ordered Cd₀.₅Zn₀.₅S in #156, ordering with P3m1 symmetry, 12% of pairs unlike by DFT (PBE) (remark: doubtful: it includes the strain energy of another functional's geometry) → total energy with respect to the P3m1 configuration with 25% unlike-atom pairs -0.213 meV/atom